Calculated properties

compound & space group & system & functional & remark & result \\
\hline
Ta3N5 & Cmcm & interstitial Ru & DD-RSH-CAM & a lower state may be missing; this method missed its lab check on levels & ZPL (h⁺ capture at q = +1) 1.30 eV; relaxation energy for hole capture in charge state +1 0.94 eV \\
anatase TiO2 with 1 Sc for Ti and 1 F for O in 16 formula units & - & lowest arrangement found, stress-free, space group Pmm2 & r2SCAN+rVV10 & not checked against measurements & average bond length d$_{av}$ of Ti 1.942 Å; effective number of nearest neighbors around Ti 5.9; average bond length d$_{av}$ of Sc 2.070 Å; effective number of nearest neighbors around Sc 5.9 \\
O$_{2}$Si & P3$_{1}$21 & trigonal α-quartz lattice, stretched along [2$\bar{1}$$\bar{1}$0], other strains unconstrained & r²SCAN & - & true stress σ at a tensile strain of 1% 0.77 GPa; true stress σ at a tensile strain of 2.5% 1.96 GPa; true stress σ at a tensile strain of 5% 4.22 GPa; true stress σ at a tensile strain of 7.5% 7.12 GPa; true stress σ at a tensile strain of 10% 10.6 GPa; true stress σ at a tensile strain of 12.5% 14.3 GPa \\
gaseous CH3OCH & - & - & ωB97M-V//ωB97X-D3(BJ) & not checked against measurements & adiabatic ionization energy 8.25 eV \\
amorphous Si3N4 with 4.3 NH2 and 4.3 NH per nm² & - & surface N atom (bonded to 2 H and Si, and to Si of the adsorbate; 0.9 Å below the adsorbate-free surface's top heavy atom) beside intact adsorbed SiF4, coverage 0.86 per nm² & HSE06 ΔSCF on r2SCAN+rVV10 geometries & its lab check passed, but had no case like this; one small patch, and a learned potential made the glass; the surface is metastable, as it has a lower form; at best metastable, as a reacted form is lower & BE(N 1s) relative to E$_{vac}$ of the surface prior to adsorption (single-line experimental calibration) 403.76 eV; N 1s BE shift from the substrate signal 2.69 eV \\
hydroxylated m-HfO$_{2}$($\bar{1}$11) with terminal and bridging OH coverages of 2.3 and 2.3 nm⁻² & - & surface Hf atom (bonded to 6 O, and to F of the adsorbate; 1.6 Å below the adsorbate-free surface's top heavy atom; one of 2 alike) beside intact adsorbed SiF4, areal coverage of 0.76 per square nanometer & r2SCAN+rVV10 & - & smallest bonded Hf–O distance 2.02 Å; max. Hf-O bond distance 2.25 Å; Hf–F bond length to the adsorbate 2.16 Å \\
wurtzite ZnO doped with 8.33% Ca on the cation sites & - & fully relaxed, single Zn$_{44}$Ca$_{4}$O$_{48}$ SQS & r2SCAN+rVV10 & not checked against measurements & kt² 12.5 % \\
aqueous conversion of [Sn(CH3N5)(OH)(H2O)2]⁺ (seesaw, singlet, ligand bound by 1 ring N, protonated at ring N) to [Sn(CH3N5)(OH)(H2O)3]⁺ (square pyramidal, singlet, ligand bound by 1 ring N, protonated at ring N) & - & balanced by liquid water; ligand, in any protonation state: 5-aminotetrazolate & ωB97M-V/SMD//B3LYP-D4 with 12 explicit outer waters and a learned potential's vibrations & not checked against measurements; unsure by about 10 kJ/mol & standard-state Gibbs free energy change (25 °C) 19.0 kJ mol⁻¹ \\
non-crystalline Ga-Zn oxide of metal composition Ga:Zn = 5:1 & - & Ga atom (neighbours O at 1.90, 1.91 and 1.94 Å; H at 1.88 Å; nearest metal Zn at 2.77 Å; 1.88 Å from the defect) with the most spin in its sphere at an O vacancy holding one H (charge 0; as H on metal; the missing O was bonded to 3 Ga; nearest metals Ga at 1.8 Å, Ga at 1.9 Å, Ga at 2.8 Å, Ga at 2.9 Å and Zn at 3.4 Å) & HSE06 on r2SCAN geometries & not checked against measurements; a learned potential made the glass; the structure isn't a minimum in HSE06; this method's Ga and In couplings were 30 to 70% too small in two measured radicals; the isotropic part lacks core polarization; this form is never the stable one in HSE06 & Ga-69 isotropic HFCC 1965 MHz; principal value of A(⁶⁹Ga) with the smallest magnitude 1906 MHz; principal ⁶⁹Ga HFCC (middle in magnitude) 1911 MHz; ⁶⁹Ga hyperfine tensor eigenvalue of greatest magnitude 2076 MHz \\
an interstitial O2 molecule in amorphous In-Zn oxide (In:Zn = 1:2) & - & at a site beside a void where it rests at charge -1 as a superoxide ion, with O bonded to Zn at 2.08 Å, Zn at 2.15 Å, Zn at 2.49 Å, and O bonded to In at 2.22 Å, In at 2.47 Å, Fermi level at the conduction band minimum, against O2 gas & HSE06 (relaxed in HSE06) & a learned potential made the glass; not checked against measurements, and a related check on crystals missed; without dispersion; one site in one model & formation energy in charge state -2 0.32 eV \\
bare RuAl(110) & - & surface Ru atom (bonded to 6 Al and 4 Ru, and to Cl of the adsorbate; level with the adsorbate-free surface's top heavy atom; one of 3 alike) beside reacted MoOCl4 (split into Cl3MoO (on Al and Ru) and Cl (on Al and Ru)), coverage 1.00 per nm² & PBEsol ΔSCF on r2SCAN+rVV10 geometries & its lab check passed, but had no case like this; other products may be lower & Ru 3d5/2 BE shift from the substrate signal -0.04 eV \\
Ir(111) clean surface & - & reaction SiH2Cl* → SiH2* + Cl* (further dissociation; following SiH2Cl2 → SiH2Cl* + Cl*; the grafted Si is bonded to two Ir of the surface), lateral cell area of 1.02 nm² & r2SCAN+rVV10 & not checked against measurements; a ligand had already left the adsorbed group, unlike in the equation; the starting fragment isn't quite the equation's & activation energy E$_{a}$ 0.19 eV; reverse reaction barrier 0.18 eV \\